Calculated properties

Si: silicon with 2 C and 1 Ni added, and 1 Si removed, structure b2366e; PBEsol; energy relative to the starting structure: -1.67 eV
HfO2: the (−111) surface of monoclinic HfO2 with 4 H added and 1 O removed, structure ac1a73; r2SCAN meta-GGA; energy relative to the starting structure: -0.43 eV